We ran DFT (r2SCAN) on hexagonal Zr5Sb3As (space group P63/mcm) and found that its plasma energy is 3.2 eV, its root mean square Fermi speed is 0.35 ×10⁶ m/s, its coupling weighted logarithmic mean phonon energy is 15 meV, its coupling weighted root mean square phonon energy is 17 meV, its lambda times mean square phonon energy is 220 meV² and its phonon energy below which half of lambda lies is 15 meV.

When Lu (space group P63/mmc) is calculated with DFT (r2SCAN), the mean on site force constant (Lu) is 80 N/m.

We ran r²SCAN+U on MnHf(AsO4)2 (space group I-4m2) (at 300 K) and found that its cubic forces at classical thermal displacements percent of harmonic is 15, its four phonon percent of heat carrying phonons scattering is 6 and its tunnelling percent of conductivity is 5.

We ran DFT (r2SCAN) on tetragonal KAg2PS4 (space group I-42m) and found that its rms displacement along one axis at 298 K (K) is 0.153 Å, its rms displacement along one axis at 298 K (Ag) is 0.194 Å, its rms displacement along one axis at 298 K (P) is 0.105 Å and its rms displacement along one axis at 298 K (S) is 0.133 Å.